Calculated properties

Calculations on B-site C adjacent to the B vacancy in c-boron nitride (charge +1, spin 3/2, about Cs symmetry, nucleus: B with 4 N at 1.53 to 1.58 Å, 1.53 Å from the atom with the most spin, mean of 4 alike) with hybrid DFT (HSE06) (remark: in a test radical the isotropic part was over 25% off the all-electron value) yield a ¹¹B isotropic HFCC of -6.37 MHz and a dipolar hyperfine coupling T of ¹¹B (A∥ = a_iso + 2T) of 1.07 MHz.